DFT results

tetragonal YLF was studied in r2SCAN shifted to the HSE06 gap, where its refractive index at long wavelengths equals 1.48, its electronic permittivity equals 2.19, its refractive index at 589 nm equals 1.49, its birefringence at long wavelengths equals 0.013, its birefringence at 589 nm equals 0.013 and its Abbe number equals 100. Experiment gives it a refractive index of 1.448 (at 1053 nm).

Within r2SCAN, monoclinic Mg3Ni2In4 in C2/m is found to have an interband ε2 (3 eV) of 14 and an interband ε2 (5 eV) of 3.6.

PbZrO3 in Imma was studied in r2SCAN, where its mean electron effective mass equals 0.35 electron masses.

tetragonal LaY2GaC in P4/mmm was studied in r2SCAN, where its volume equals 25 Å³ per atom.

Within r2SCAN+rVV10, cubic In4AsP3 in P-43m is found to have a distance to the next valence band of 0.00 eV.

tetragonal Zr12AgZn3 in P4/mmm was studied in r2SCAN (remark: metallic, and in good metals electrons carry most of the heat), where its bulk over shear modulus equals 2.39, its longitudinal sound speed equals 4.65 km/s, its transverse sound speed equals 2.41 km/s, its mean sound speed equals 2.70 km/s, its Debye temperature equals 293 K and its minimum lattice thermal conductivity equals 0.70 W/(m K).

monoclinic Sr2PbMnBr8 in P2/m was studied in r2SCAN+U+rVV10 shifted to the HSE06 gap, where its refractive index at long wavelengths equals 1.91, its electronic permittivity equals 3.63, its refractive index at 589 nm equals 1.96, its birefringence at long wavelengths equals 0.078, its birefringence at 589 nm equals 0.091 and its Abbe number equals 22.

Within r2SCAN, monoclinic La5Rh in C2/m is found to have a shear modulus of 14.1 GPa, a Young's modulus of 35.7 GPa, a Poisson ratio of 0.27, a density of 6.56 g/cm³, a hydrostatic bulk modulus of 24.4 GPa and a universal anisotropy index of 1.5.